Computed values

W (110), bare, reaction HfCp(OMe)3 → C8H13HfO3* + H* (by C-H scission; HfCp(OMe)3 = (cyclopentadienyl)trimethoxohafnium) at a full inhibitor layer of butanethiol (bound by BuSH → C4H9* + S* + ½ H2; 2.7 per nm²), at a gas pressure of 10 Pa, in a 1.48 nm² simulation cell / transition-state theory on optB88-vdW//r²SCAN+rVV10 (remark: not checked against measurements; with estimated vibrations) / Ea(from adsorbed state, 250 °C) in the Arrhenius rate law: 0.87 eV / log10 of the surface reaction rate constant relative to the adsorbed state, k in s⁻¹, T = 250 °C: -1.4 / base-10 logarithm of the reverse rate coefficient in s⁻¹ at 250 °C: 2.5 / log10 of the reaction probability per surface collision at 250 °C: -10.6
pristine (100) surface of TiN, reaction [C2H3O2]* + Mo(C6H6)2 → [C2H3O2]Mo(C6H6)* + C6H6 at a full inhibitor layer of acetic acid (bound by AcOH → C2H3O2* + ½ H2; 5.6 per nm²), at a gas pressure of 10 Pa, in a 1.78 nm² simulation cell / transition-state theory on optB88-vdW//r²SCAN+rVV10 (remark: not checked against measurements; from a constrained structure, not a true saddle; with estimated vibrations) / Ea(from adsorbed state, 250 °C) in the Arrhenius rate law: 3.58 eV / log10 of the surface reaction rate constant relative to the adsorbed state, k in s⁻¹, T = 250 °C: -21.8 / base-10 logarithm of the reverse rate coefficient in s⁻¹ at 250 °C: -3.6
Co (0001), bare, reaction Hf(NMe2)4 → C8H23HfN4* + H* (by C-H scission; Hf(NMe2)4 = tetrakis(dimethylamido)hafnium) at a full inhibitor layer of ethanol (bound by EtOH → C2H5O* + ½ H2; 5.4 per nm²), less one molecule per cell,, at a gas pressure of 10 Pa, in a 1.47 nm² simulation cell / transition-state theory on r²SCAN+rVV10 (remark: not checked against measurements; the reference layer relaxed to a lower form; with estimated vibrations) / Ea(from adsorbed state, 250 °C) in the Arrhenius rate law: 1.26 eV / log10(A / s⁻¹) for the reaction from the adsorbed state at 250 °C: 9.9 / log10 of the surface reaction rate constant relative to the adsorbed state, k in s⁻¹, T = 250 °C: -2.2 / base-10 logarithm of the reverse rate coefficient in s⁻¹ at 250 °C: 5.2 / log10 of the reaction probability per surface collision at 250 °C: -16.0
bare Ru(0001), reaction Ru(EtCp)2 → C14H17Ru* + H* (by C-H scission; Ru(EtCp)2 = bis(ethylcyclopentadienyl)ruthenium) at a full inhibitor layer of hexanethiol (bound by HexSH → C6H13S* + ½ H2; 5.7 per nm²), 1.57 nm² cell, gas at 10 Pa / transition-state theory on rev-vdW-DF2//r²SCAN+rVV10 (remark: not checked against measurements; a structure isn't fully relaxed; from a constrained structure, not a true saddle; the inhibitors move aside, over an unknown barrier; with estimated vibrations) / Ea(from adsorbed state, 250 °C) in the Arrhenius rate law: 6.47 eV / log10 of the surface reaction rate constant relative to the adsorbed state, k in s⁻¹, T = 250 °C: -49.5 / log10 of the reaction probability per surface collision at 250 °C: -65.5
a-Si3N4 with 4.3 NH2/nm² and 4.3 NH/nm², reaction N-H* + Hf(NMe2)4 → N-Hf(NMe2)3* + HNMe2 (Hf(NMe2)4 = tetrakis(dimethylamido)hafnium) at a full inhibitor layer of acetylacetone (enol) (bound by Hacac + NH2* → C5H7O2* + NH3; 3.4 per nm²), less one molecule per cell,, at a gas pressure of 10 Pa, in a 1.16 nm² simulation cell / transition-state theory on optB88-vdW//r²SCAN+rVV10 (remark: not checked against measurements; its edge-sharing tetrahedra may be unusually reactive; one patch of a glass that a learned potential made; the slab has a lower form; with estimated vibrations) / Ea(from adsorbed state, 250 °C) in the Arrhenius rate law: 2.19 eV / log10 of the surface reaction rate constant relative to the adsorbed state, k in s⁻¹, T = 250 °C: -8.0 / base-10 logarithm of the reverse rate coefficient in s⁻¹ at 250 °C: 9.6 / log10 of the reaction probability per surface collision at 250 °C: -20.4
amorphous HfO2 with 6.7 OH per nm², reaction O-H* + MoF6 → O-MoF5* + HF (with that O pulled off the surface), 1.19 nm² cell, gas at 10 Pa / transition-state theory on r²SCAN+rVV10 (remark: this method missed its lab check on sticking probabilities; a higher saddle may lie on the way; a lower path may exist; includes a rearrangement of the surface; one patch of a glass that a learned potential made; other bonds change too; with estimated vibrations) / Ea(from adsorbed state, 250 °C) in the Arrhenius rate law: 0.98 eV / log10(A / s⁻¹) for the reaction from the adsorbed state at 250 °C: 12.3 / log10 of the surface reaction rate constant relative to the adsorbed state, k in s⁻¹, T = 250 °C: 2.9
dehydrated surface of amorphous SiO2 bearing strained, exposed Si centers and 1.4 free OH groups per square nanometer, reaction O-H* + Ru(tmm)(CO)3 → O-Ru(CO)3(tmm·H)* (Ru(tmm)(CO)3 = tricarbonyl(trimethylenemethane)ruthenium) at a full inhibitor layer of aniline (bound by aniline → C6H6N* + H*; 1.4 per nm²), less one molecule per cell,, at a gas pressure of 10 Pa, in a 1.45 nm² simulation cell / transition-state theory on optB88-vdW//r²SCAN+rVV10 (remark: not checked against measurements; one patch of a glass that a learned potential made; the slab has a lower form; with estimated vibrations) / Ea(from adsorbed state, 250 °C) in the Arrhenius rate law: 0.99 eV / log10 of the surface reaction rate constant relative to the adsorbed state, k in s⁻¹, T = 250 °C: 2.9 / base-10 logarithm of the reverse rate coefficient in s⁻¹ at 250 °C: 0.7 / log10 of the one-way (forward) rate per site in s⁻¹ at 250 °C, with no reverse reaction: -3.5
Cu (111), bare, reaction SiPh(OMe)3 → C9H13O3Si* + H* (by C-H scission; SiPh(OMe)3 = trimethoxy(phenyl)silane), at a gas pressure of 10 Pa, in a 1.48 nm² simulation cell / transition-state theory on r²SCAN+rVV10 (remark: this method missed its lab check on sticking probabilities) / Ea(from adsorbed state, 250 °C) in the Arrhenius rate law: 1.45 eV / log10(A / s⁻¹) for the reaction from the adsorbed state at 250 °C: 13.0 / log10 of the surface reaction rate constant relative to the adsorbed state, k in s⁻¹, T = 250 °C: -0.9 / base-10 logarithm of the reverse rate coefficient in s⁻¹ at 250 °C: 5.1 / log10 of the reaction probability per surface collision at 250 °C: -5.9